DFT results

We ran DFT-r2SCAN on a H interstitial defect (H_i) in wurtzite beryllium oxide (charge state -1) and found that its on-site force constant of H along the softest direction is 10.2 eV/Å², its intermediate principal on-site spring constant k_mid of hydrogen is 15.4 eV/Å² and its on-site spring constant k_max of hydrogen in the direction of greatest stiffness is 15.4 eV/Å².

We ran rev-vdW-DF2 on the dissociation of adsorbed OH into adsorbed H and adsorbed O on the Si-terminated (111) surface of C54 TiSi2 (remark: not checked against measurements) and found that its reaction energy at infinite separation of the adsorbed species is -0.53 eV.

When the gas-phase reaction VEtCl3 → VCl3 + Et is calculated with a collision-limit estimate on PBE0-D3(BJ) (remark: not checked against measurements), the log₁₀ of the upper-bound high-pressure-limit rate coefficient in s⁻¹ at 200 °C is 1.8, the log₁₀ of the upper-bound high-pressure-limit rate coefficient in s⁻¹ at 300 °C is 4.8 and the log₁₀ of the upper-bound high-pressure-limit rate coefficient in s⁻¹ at 400 °C is 6.9.

When the formation of the TaOBr⁺/O⁻ ion pair in electron collisions with free TaO2Br molecules is calculated with PBE0-D3(BJ)//ωB97X-D3(BJ) (remark: not checked against measurements), the minimum energy thermochemically required for the reaction at 0 K is 13.27 eV.

When the intrinsic I_2 fault on the (0001) plane in gallium phosphide (GaP) in P63mc, hexagonal (spacing between periodic images d = 51 Å) is calculated with HSE06 on r2SCAN geometries (remark: a shift away from the gap comes only from the repetition), the calculated bandgap narrowing is -0.006 eV, the ΔE_v relative to the perfect crystal is -0.008 eV and the conduction band minimum relative to that of the pristine bulk is -0.002 eV.

When SiBr4 adsorbed on the bare (110) facet of Mo (coverage 0.89 per nm², reacted: split into SiBr (on Mo) and 3 × Br (on Mo), 3 Br-Si bonds opened) is calculated with r2SCAN+rVV10, the net Bader charge on the adsorbate's original atoms is -2.12 e and the work function change upon adsorption is 0.02 eV.

We ran r2SCAN-D4//ωB97X-D3(BJ) on the gas-phase dissociative electron attachment e⁻ + Zr(NMe2)2(OH) → Zr(NMe2)2 + OH⁻ (remark: not checked against measurements; a ground state's spin is unsure) and found that its minimum energy thermochemically required for the reaction at 0 K is 3.90 eV.

We ran r2SCAN+rVV10 on a t-HfO2 (101) slab in vacuum (P42/nmc, 6 cation layers) (indices referred to a 3.6 × 3.6 × 5.2 Å cell, clean surfaces, 2 Y substituting for Hf and 1 O vacancy per 45 Å² surface cell, dopants in the top cation layer) (remark: not checked against measurements; the doped film is only metastable; the k-mesh can miss a band edge) and found that its ionization energy of the surface near the dopants is 6.96 eV, its ionization energy at the surface far from the dopants is 7.07 eV, its electron affinity (EA) at the face closest to the dopants is 2.46 eV, its EA (far face) is 2.58 eV and its calculated band gap (counting any surface states) is 4.49 eV.

When the etch step (*O)2Si(OH)2 + H2O(g) → (*O)Si(OH)3 + *OH (H2O breaking the Si-O back bond, with a neighbouring group of the surface as the proton's relay) on amorphous SiO2 surface with 4.1 OH nm⁻² (one Si at the site coordinated before the step to O at 1.60, 1.63, 1.64 and 1.64 Å, 1.45 nm² simulation cell) is calculated with r2SCAN+rVV10 (remark: one patch of a glass that a learned potential made; one site of one small amorphous model; the surface is metastable, as it has a lower form), the lower bound on the imaginary frequency of the transition state is 37 cm⁻¹.

We ran HSE06 ΔSCF on r2SCAN+rVV10 geometries on a surface Ga atom (bonded to 3 N, and to N of the adsorbate; 0.1 Å above the adsorbate-free surface's top heavy atom) beside the adsorbed product of the step SiMe3(NMe2) → SiMe3* + NMe2* on GaN(10-10) (clean surface) (surface coverage 1.01 nm⁻²) (remark: its lab check passed, but had no case like this; its calibration, in a metal, may not carry over; the product may have lower forms) and found that its Ga 2p3/2 core-level binding energy (CLBE, from the surface's pre-adsorption vacuum level, aligned to one measured peak) is 1121.72 eV.

When polar orthorhombic (Pca21) HfO2 with Al on 3.12% of the cation sites and Ta on 3.12% of the cation sites (stress-free, one quasi-random Hf30AlTaO64 cell, single domain, axis 1 the long one and 3 along the polarization as counted from fluorite) is calculated with DFT-r2SCAN (remark: not checked against measurements), the stiffness coefficient C44 is 93 GPa, the stiffness coefficient C55 is 86 GPa and the stiffness coefficient C66 is 128 GPa.

When an O atom (bonded to 4 Zn; 3.58 Å from the defect) at interstitial H (charge -1; as a hydroxyl; nearest metals Zn at 2.0 Å, Zn at 2.2 Å, Zn at 2.6 Å, In at 2.6 Å and Zn at 2.7 Å) in amorphous In-Zn-O with In:Zn = 1:3 is calculated with LAK on r2SCAN geometries (remark: such values missed their lab check; a learned potential made the glass; it may ionize in a larger cell; metals trap two of the electrons, and in HSE06 such forms are almost never as stable as charge +1), the ¹⁷O quadrupole coupling constant (C_Q) is -1.09 MHz.

When the dissociation of adsorbed CH2 into adsorbed CH and H on the Co/Si-terminated CoSi(100) surface is calculated with r2SCAN+rVV10//rev-vdW-DF2 (remark: not checked against measurements; the slab's lower magnetic state isn't used), the reaction energy at infinite separation of the adsorbed species is 0.07 eV.

We ran ωB97M-V//ωB97X-D3(BJ) on gaseous SiMeEt (name: ethyl(methyl)silicon) (remark: not checked against measurements) and found that its IE_v is 8.07 eV, its adiabatic ionization energy is 7.64 eV, its electron affinity (vertical) is 0.24 eV and its vertical electron detachment energy of the anion is 0.43 eV.

We ran ωB97M-V//ωB97X-D3(BJ) on the gas-phase dissociation SbH2(OEt)⁺ → SbH2⁺ + OEt (remark: not checked against measurements; a structure keeps a stray imaginary mode) and found that its dissociation energy at 0 K is 2.40 eV.

We ran DFT-r2SCAN on an In atom (bonded to 6 O; 2.70 Å from the defect) at interstitial H (charge +1; as a hydroxyl; nearest metals In at 2.5 Å, In at 2.7 Å, In at 2.7 Å, In at 2.7 Å and Zn at 2.7 Å) in amorphous In-Ga-Zn oxide (In:Ga:Zn = 2:2:1) (remark: such values missed their lab check, which had only other elements; a learned potential made the glass; includes a lasting rearrangement of the glass) and found that its ¹¹⁵In NQCC (C_Q) is -154 MHz and its asymmetry parameter of the nuclear quadrupole interaction is 0.64.

We ran ωB97M-V//ωB97X-D3(BJ) on the Cl⁻ + Mg(NH2) dissociation channel of isolated MgCl(NH2)⁻ (remark: not checked against measurements) and found that its dissociation energy at 0 K is 1.84 eV.

When a Ge dangling bond (backed by three Ge) with added H near the interface of GeO2 on Ge(001) (model 2) (0.0 Å deep in Ge, measured from interface 2) is calculated with DFT-r2SCAN (remark: one site in one model; this method missed its lab check), the germanium-hydrogen bond length, charge state 0 is 1.516 Å, the harmonic ν(Ge-H) at charge state 0 is 2185 cm⁻¹, the Ge-H stretch wavenumber with anharmonic correction, charge 0 is 2122 cm⁻¹, the harmonic Ge-D stretching-mode wavenumber in the 0 charge state is 1556 cm⁻¹ and the anharmonic Ge-deuterium stretching vibrational frequency in the 0 charge state is 1524 cm⁻¹.

When the gas-phase reaction YI3 → YI2 + I is calculated with a collision-limit estimate on ωB97M-V//PBE0-D3(BJ) (remark: not checked against measurements), the log₁₀ of the upper-bound high-pressure-limit rate coefficient in s⁻¹ at 200 °C is -23.3, the log₁₀ of the upper-bound high-pressure-limit rate coefficient in s⁻¹ at 300 °C is -16.2 and the log₁₀ of the upper-bound high-pressure-limit rate coefficient in s⁻¹ at 400 °C is -11.3.

We ran B2GP-PLYP-D3(BJ)//ωB97X-D3(BJ) on As–F bond cleavage on electron attachment to gas-phase AsF giving F⁻ and neutral As (remark: not checked against measurements) and found that its minimum energy thermochemically required for the reaction at 0 K is 0.82 eV.

We ran ωB97M-V//ωB97X-D3(BJ) on gaseous Sn(allyl)Cl2 (name: (allyl)dichlorotin) (remark: not checked against measurements) and found that its adiabatic ionisation energy to the rearranged cation is 7.12 eV.

We ran rev-vdW-DF2 on r2SCAN+rVV10 geometries on one Ne atom in phosphorus-doped oxide (PSG) with 1 P per 8 Si (Si32P4O74 cell) (passing through a ring of 6 Si and 6 O at one periodic cell's bottleneck, centred 2.25 Å from the nearest atom of the undisturbed structure, closest contact 2.46 Å between Ne of the gas and O of the glass) (remark: not checked against measurements; the glass is a bond-switching model; the top is approximate, as no saddle converged) and found that its bottleneck energy of the easiest permeation path through the glass, relative to the permeant in vacuum is 0.65 eV and its diffusion activation energy E_D (maximum along the most favourable pathway through the glass, measured from the most stable site) is 0.74 eV.

We ran PBE0-D3(BJ)//ωB97X-D3(BJ) on the vapor-phase conversion of NbCl5 and Si2H6 into NbHCl4 and SiH3SiH2Cl by exchange of ligands (remark: not checked against measurements) and found that its singlet TS enthalpy relative to isolated reactants (T = 298 K) is 59.9 kJ mol⁻¹.

When the reaction of SiH(CH3)3 with HI to form SiHI(CH3)2 and CH4 in the gas phase is calculated with ωB97X-D3(BJ), the ΔS‡(298 K, 1 bar) relative to separated reactants on the singlet surface is -136.5 J/(mol K) and the ΔZPVE from the separated reactants to the singlet TS is 9.0 kJ mol⁻¹.

When monolayer Ga2S3 in the α-In2Se3 structure (biaxial strain ε = +4%, relaxation started from a polar configuration, tetrahedrally coordinated metal below and octahedrally coordinated metal above) is calculated with r2SCAN+rVV10 (remark: not checked against measurements), the VBM energy at 0.40 of the Γ→M path referenced to the vacuum level above is -7.361 eV and the E_C(Γ) − E_vac,top is -5.514 eV.

When the dissociation of adsorbed SiI into adsorbed I and Si on Si-terminated tetragonal WSi2(112) is calculated with harmonic transition-state theory on RPBE//rev-vdW-DF2, the decadic logarithm of the forward rate coefficient in s⁻¹ at 200 °C is 11.3, the decadic logarithm of the forward rate coefficient in s⁻¹ at 300 °C is 11.5, the decadic logarithm of the forward rate coefficient in s⁻¹ at 400 °C is 11.6 and the log10 of the reverse reaction rate per site in s⁻¹ at unit coverages and 300 °C is 6.2.

When V_O defect in the interface region of a-HfO2 on a-InGaZn4O7 (2.9 Å into the amorphous InGaZn4O7 from interface 2, total charge 0, reaction: the O vacancy + H2 → 2 H on its cations) is calculated with DFT-HSE06 (remark: one path at one site in one model; the reactants have a lower arrangement; not checked against measurements), the ΔE‡ (forward) is 0.50 eV and the reaction energy is -1.04 eV.

We ran rev-vdW-DF2 on the band of the rock of NH2 bonded to Si (4 modes per cell) at the reacting site before the step N-H* + MoO2Cl2 → N-MoO2Cl* + HCl on dimerized Si(100)-(2×1) slab with one Si–NH2 and one Si–H bond per dimer (all Si–NH2 on the same side of the row) (simulation cell of 1.2 nm²) and found that its intensity-weighted mean harmonic frequency is 844 cm⁻¹.

When the gas-phase reaction TiMe(OMe)3 → Ti(OMe)3 + Me is calculated with PBE0-D3(BJ), the bond dissociation energy at 298 K (as an enthalpy) is 232.9 kJ mol⁻¹ and the reaction entropy change at 298 K, 1 bar is 190 J/(mol K).

When the O_B–H_ad complex in free-standing monolayer h-BN is calculated with r2SCAN+rVV10 + spin-orbit coupling (remark: the electrons may not be bound; the conduction band edge is a weakly bound state; such values missed their lab check), the trap depth E_c − E_t (−/2−) is -0.67 eV.

We ran DFT-r2SCAN on an In atom (neighbours O at 2.08, 2.12, 2.16, 2.16 and 2.22 Å; nearest metal Ga at 2.89 Å; 4.59 Å from the defect) at an O vacancy (charge +1; the missing O was bonded to 1 In and 2 Zn; nearest metals Zn at 2.0 Å, In at 2.2 Å, Zn at 2.9 Å, Ga at 3.1 Å and Ga at 3.3 Å) in low-density amorphous InGaZnO4 (5.24 g/cm³) (remark: a learned potential made the glass; it may ionize in a larger cell; this form is never the stable one in HSE06) and found that its s-orbital spin population in the atom's PAW sphere is 0.017 electrons, its p-projected spin density integrated over the atomic PAW sphere is 0.004 electrons and its d contribution to the atomic spin moment inside the PAW sphere is 0.000 electrons.

We ran rev-vdW-DF2//r2SCAN+rVV10 on a neutral P atom on Si's site in hydrogen-passivated silicon (001) surface with 2×1 periodicity (surface supercell of 2.36 nm²) (remark: r2SCAN+rVV10 missed its lab check) and found that its E(layer 6) − E(layer 9) is 0.01 eV and its segregation energy from the ninth atomic layer to the top atomic layer, with that site's H gone to the gas as ½ H2 (negative if favourable) is -0.66 eV.